gas-phase reaction V(OMe)4 + H2O → V(OH)(OMe)3 + MeOH
functional: transition-state theory on r2SCAN-D4//PBE0-D3(BJ)
remark: not checked against measurements; the saddle lies below the separated products; the barrier from the reactants' complex may be much higher
base-10 logarithm of the per-molecule reaction rate in s⁻¹ at 200 °C and p(co-reactant) = 100 Pa: 0.8
base-10 logarithm of the per-molecule reaction rate in s⁻¹ at 300 °C and p(co-reactant) = 100 Pa: 1.1
base-10 logarithm of the per-molecule reaction rate in s⁻¹ at 400 °C and p(co-reactant) = 100 Pa: 1.3

gas-phase reaction LaCp3 + NH3 → LaCp2(NH2) + CpH
functional: transition-state theory on ωB97M-V//PBE0-D3(BJ)
remark: not checked against measurements; the saddle lies below the separated products; the barrier from the reactants' complex may be much higher
base-10 logarithm of the per-molecule reaction rate in s⁻¹ at 200 °C and p(co-reactant) = 100 Pa: -7.3
base-10 logarithm of the per-molecule reaction rate in s⁻¹ at 300 °C and p(co-reactant) = 100 Pa: -5.5
base-10 logarithm of the per-molecule reaction rate in s⁻¹ at 400 °C and p(co-reactant) = 100 Pa: -4.2

gas-phase reaction SiH3(NEt2) + NH3 → SiH2(NH2)(NEt2) + H2
functional: transition-state theory on ωB97M(2)//PBE0-D3(BJ)
remark: not checked against measurements; the barrier from the reactants' complex may be much higher
base-10 logarithm of the per-molecule reaction rate in s⁻¹ at 200 °C and p(co-reactant) = 100 Pa: -15.0
base-10 logarithm of the per-molecule reaction rate in s⁻¹ at 300 °C and p(co-reactant) = 100 Pa: -12.1
base-10 logarithm of the per-molecule reaction rate in s⁻¹ at 400 °C and p(co-reactant) = 100 Pa: -10.0

the gas-phase reaction Mo(NEt2)6 + NH3 → Mo(NH2)(NEt2)5 + HNEt2
functional: transition-state theory on ωB97M-V//PBE0-D3(BJ)
remark: not checked against measurements; a species has a lower, rearranged form; the barrier from the reactants' complex may be much higher
base-10 logarithm of the per-molecule reaction rate in s⁻¹ at 200 °C and p(co-reactant) = 100 Pa: -31.7
base-10 logarithm of the per-molecule reaction rate in s⁻¹ at 300 °C and p(co-reactant) = 100 Pa: -25.9
base-10 logarithm of the per-molecule reaction rate in s⁻¹ at 400 °C and p(co-reactant) = 100 Pa: -21.7

gas-phase reaction SiMe3(NMe2) + NH3 → SiMe2(NH2)(NMe2) + CH4
functional: transition-state theory on ωB97M(2)//PBE0-D3(BJ)
remark: not checked against measurements; the barrier from the reactants' complex may be much higher
base-10 logarithm of the per-molecule reaction rate in s⁻¹ at 200 °C and p(co-reactant) = 100 Pa: -22.1
base-10 logarithm of the per-molecule reaction rate in s⁻¹ at 300 °C and p(co-reactant) = 100 Pa: -17.9
base-10 logarithm of the per-molecule reaction rate in s⁻¹ at 400 °C and p(co-reactant) = 100 Pa: -14.9

the gas-phase reaction V(NMe2)4 + NH3 → V(NH2)(NMe2)3 + HNMe2
functional: transition-state theory on PBE0-D3(BJ)
remark: not checked against measurements; the barrier from the reactants' complex may be much higher
base-10 logarithm of the per-molecule reaction rate in s⁻¹ at 200 °C and p(co-reactant) = 100 Pa: -5.8
base-10 logarithm of the per-molecule reaction rate in s⁻¹ at 300 °C and p(co-reactant) = 100 Pa: -4.3
base-10 logarithm of the per-molecule reaction rate in s⁻¹ at 400 °C and p(co-reactant) = 100 Pa: -3.3

gas-phase reaction GeBr4 + H2O → GeBr3(OH) + HBr
functional: transition-state theory on CCSD(T)//PBE0-D3(BJ)
remark: not checked against measurements; the barrier from the reactants' complex may be much higher
base-10 logarithm of the per-molecule reaction rate in s⁻¹ at 200 °C and p(co-reactant) = 100 Pa: -8.6
base-10 logarithm of the per-molecule reaction rate in s⁻¹ at 300 °C and p(co-reactant) = 100 Pa: -6.6
base-10 logarithm of the per-molecule reaction rate in s⁻¹ at 400 °C and p(co-reactant) = 100 Pa: -5.1

gas-phase reaction AlMeCl2 + HF → AlMeFCl + HCl
functional: transition-state theory on PBE0-D3(BJ)
remark: not checked against measurements; the saddle lies below the separated products; the reactants first form a complex; the barrier from the reactants' complex may be much higher
base-10 logarithm of the per-molecule reaction rate in s⁻¹ at 300 °C and p(co-reactant) = 100 Pa: 6.7
base-10 logarithm of the per-molecule reaction rate in s⁻¹ at 400 °C and p(co-reactant) = 100 Pa: 6.2

the gas-phase reaction Bi(OEt)3 + H2O → Bi(OH)(OEt)2 + EtOH
functional: transition-state theory on CCSD(T)//PBE0-D3(BJ)
remark: not checked against measurements; the barrier from the reactants' complex may be much higher
base-10 logarithm of the per-molecule reaction rate in s⁻¹ at 200 °C and p(co-reactant) = 100 Pa: -0.8
base-10 logarithm of the per-molecule reaction rate in s⁻¹ at 300 °C and p(co-reactant) = 100 Pa: -0.4
base-10 logarithm of the per-molecule reaction rate in s⁻¹ at 400 °C and p(co-reactant) = 100 Pa: -0.1

the gas-phase reaction HfCl4 + HF → HfFCl3 + HCl
functional: transition-state theory on PBE0-D3(BJ)
remark: not checked against measurements; the reactants first form a complex; the barrier from the reactants' complex may be much higher
base-10 logarithm of the per-molecule reaction rate in s⁻¹ at 200 °C and p(co-reactant) = 100 Pa: 3.3
base-10 logarithm of the per-molecule reaction rate in s⁻¹ at 300 °C and p(co-reactant) = 100 Pa: 3.4
base-10 logarithm of the per-molecule reaction rate in s⁻¹ at 400 °C and p(co-reactant) = 100 Pa: 3.4

gas-phase reaction Ni(EtCp)2 + H2 → Ni(EtCp)H + EtCpH
functional: transition-state theory on ωB97M(2)//PBE0-D3(BJ)
remark: not checked against measurements; the saddle lies below the separated products; oxidative addition wasn't searched
base-10 logarithm of the per-molecule reaction rate in s⁻¹ at 200 °C and p(co-reactant) = 100 Pa: -16.1
base-10 logarithm of the per-molecule reaction rate in s⁻¹ at 300 °C and p(co-reactant) = 100 Pa: -12.6
base-10 logarithm of the per-molecule reaction rate in s⁻¹ at 400 °C and p(co-reactant) = 100 Pa: -10.1

gas-phase reaction SiMe(NMe2)3 + H2O → SiMe(NMe2)2(OH) + HNMe2
functional: transition-state theory on ωB97M(2)//PBE0-D3(BJ)
remark: not checked against measurements; the barrier from the reactants' complex may be much higher
base-10 logarithm of the per-molecule reaction rate in s⁻¹ at 200 °C and p(co-reactant) = 100 Pa: -8.9
base-10 logarithm of the per-molecule reaction rate in s⁻¹ at 300 °C and p(co-reactant) = 100 Pa: -7.0
base-10 logarithm of the per-molecule reaction rate in s⁻¹ at 400 °C and p(co-reactant) = 100 Pa: -5.7

the gas-phase reaction B(NEtMe)3 + H2O → B(NEtMe)2(OH) + HNEtMe
functional: transition-state theory on ωB97M-V//PBE0-D3(BJ)
remark: not checked against measurements; the barrier from the reactants' complex may be much higher
base-10 logarithm of the per-molecule reaction rate in s⁻¹ at 200 °C and p(co-reactant) = 100 Pa: -8.7
base-10 logarithm of the per-molecule reaction rate in s⁻¹ at 300 °C and p(co-reactant) = 100 Pa: -6.8
base-10 logarithm of the per-molecule reaction rate in s⁻¹ at 400 °C and p(co-reactant) = 100 Pa: -5.4

gas-phase reaction NbCl5 + H2O → NbCl4(OH) + HCl
functional: transition-state theory on ωB97M-V//PBE0-D3(BJ)
remark: not checked against measurements; the barrier from the reactants' complex may be much higher
base-10 logarithm of the per-molecule reaction rate in s⁻¹ at 200 °C and p(co-reactant) = 100 Pa: 1.3
base-10 logarithm of the per-molecule reaction rate in s⁻¹ at 300 °C and p(co-reactant) = 100 Pa: 1.6
base-10 logarithm of the per-molecule reaction rate in s⁻¹ at 400 °C and p(co-reactant) = 100 Pa: 1.9

gas-phase reaction SnMe4 + H2O → SnMe3(OH) + CH4
functional: transition-state theory on ωB97M-V//PBE0-D3(BJ)
remark: not checked against measurements; the barrier from the reactants' complex may be much higher
base-10 logarithm of the per-molecule reaction rate in s⁻¹ at 200 °C and p(co-reactant) = 100 Pa: -12.3
base-10 logarithm of the per-molecule reaction rate in s⁻¹ at 300 °C and p(co-reactant) = 100 Pa: -9.5
base-10 logarithm of the per-molecule reaction rate in s⁻¹ at 400 °C and p(co-reactant) = 100 Pa: -7.5

the gas-phase reaction CaCp2 + H2O → CaCp(OH) + CpH
functional: transition-state theory on r2SCAN-D4//PBE0-D3(BJ)
remark: not checked against measurements; the saddle lies below the separated products; the barrier from the reactants' complex may be much higher
base-10 logarithm of the per-molecule reaction rate in s⁻¹ at 200 °C and p(co-reactant) = 100 Pa: 1.2
base-10 logarithm of the per-molecule reaction rate in s⁻¹ at 300 °C and p(co-reactant) = 100 Pa: 2.4
base-10 logarithm of the per-molecule reaction rate in s⁻¹ at 400 °C and p(co-reactant) = 100 Pa: 2.9

gas-phase reaction In(NMe2)3 + H2O → In(NMe2)2(OH) + HNMe2
functional: transition-state theory on r2SCAN-D4//PBE0-D3(BJ)
remark: not checked against measurements; the saddle lies below the separated products; the reactants first form a complex; the barrier from the reactants' complex may be much higher; at the collision or kT/h limit
base-10 logarithm of the per-molecule reaction rate in s⁻¹ at 200 °C and p(co-reactant) = 100 Pa: 7.0
base-10 logarithm of the per-molecule reaction rate in s⁻¹ at 300 °C and p(co-reactant) = 100 Pa: 6.9

the gas-phase reaction PH2(tBu) + H2O → PH2(OH) + isobutane
functional: transition-state theory on CCSD(T)//PBE0-D3(BJ)
remark: not checked against measurements; the barrier from the reactants' complex may be much higher
base-10 logarithm of the per-molecule reaction rate in s⁻¹ at 200 °C and p(co-reactant) = 100 Pa: -31.3
base-10 logarithm of the per-molecule reaction rate in s⁻¹ at 300 °C and p(co-reactant) = 100 Pa: -25.4
base-10 logarithm of the per-molecule reaction rate in s⁻¹ at 400 °C and p(co-reactant) = 100 Pa: -21.2

gas-phase reaction TiCl4 + H2S → TiCl3(SH) + HCl
functional: transition-state theory on CCSD(T)//PBE0-D3(BJ)
remark: not checked against measurements; the barrier from the reactants' complex may be much higher
base-10 logarithm of the per-molecule reaction rate in s⁻¹ at 200 °C and p(co-reactant) = 100 Pa: -7.1
base-10 logarithm of the per-molecule reaction rate in s⁻¹ at 300 °C and p(co-reactant) = 100 Pa: -5.3
base-10 logarithm of the per-molecule reaction rate in s⁻¹ at 400 °C and p(co-reactant) = 100 Pa: -3.9

gas-phase reaction TaF5 + H2S → TaF4(SH) + HF
functional: transition-state theory on ωB97M-V//PBE0-D3(BJ)
remark: not checked against measurements; the saddle lies below the separated products; the barrier from the reactants' complex may be much higher
base-10 logarithm of the per-molecule reaction rate in s⁻¹ at 200 °C and p(co-reactant) = 100 Pa: -1.6
base-10 logarithm of the per-molecule reaction rate in s⁻¹ at 300 °C and p(co-reactant) = 100 Pa: -0.9
base-10 logarithm of the per-molecule reaction rate in s⁻¹ at 400 °C and p(co-reactant) = 100 Pa: -0.3

the gas-phase reaction Y(EtCp)3 + HF → Y(EtCp)2F + EtCpH
functional: transition-state theory on PBE0-D3(BJ)
remark: not checked against measurements; the reactants first form a complex; the barrier from the reactants' complex may be much higher
base-10 logarithm of the per-molecule reaction rate in s⁻¹ at 200 °C and p(co-reactant) = 100 Pa: 6.0
base-10 logarithm of the per-molecule reaction rate in s⁻¹ at 300 °C and p(co-reactant) = 100 Pa: 5.3
base-10 logarithm of the per-molecule reaction rate in s⁻¹ at 400 °C and p(co-reactant) = 100 Pa: 4.9

gas-phase reaction Mo(OtBu)6 + H2O → Mo(OH)(OtBu)5 + tBuOH
functional: transition-state theory on PBE0-D3(BJ)
remark: not checked against measurements; the barrier from the reactants' complex may be much higher
base-10 logarithm of the per-molecule reaction rate in s⁻¹ at 200 °C and p(co-reactant) = 100 Pa: -18.2
base-10 logarithm of the per-molecule reaction rate in s⁻¹ at 300 °C and p(co-reactant) = 100 Pa: -14.8
base-10 logarithm of the per-molecule reaction rate in s⁻¹ at 400 °C and p(co-reactant) = 100 Pa: -12.4

gas-phase reaction Mo(NMe2)4 + HF → MoF(NMe2)3 + HNMe2
functional: transition-state theory on ωB97M-V
remark: not checked against measurements; the reactants first form a complex; a lower saddle may have been missed; the barrier from the reactants' complex may be much higher
base-10 logarithm of the per-molecule reaction rate in s⁻¹ at 300 °C and p(co-reactant) = 100 Pa: 6.4
base-10 logarithm of the per-molecule reaction rate in s⁻¹ at 400 °C and p(co-reactant) = 100 Pa: 5.8

gas-phase reaction Ga(NEt2)3 + NH3 → Ga(NH2)(NEt2)2 + HNEt2
functional: transition-state theory on PBE0-D3(BJ)
remark: not checked against measurements; the saddle lies below the separated products; the reactants first form a complex; the barrier from the reactants' complex may be much higher
base-10 logarithm of the per-molecule reaction rate in s⁻¹ at 200 °C and p(co-reactant) = 100 Pa: 2.8
base-10 logarithm of the per-molecule reaction rate in s⁻¹ at 300 °C and p(co-reactant) = 100 Pa: 2.6
base-10 logarithm of the per-molecule reaction rate in s⁻¹ at 400 °C and p(co-reactant) = 100 Pa: 2.5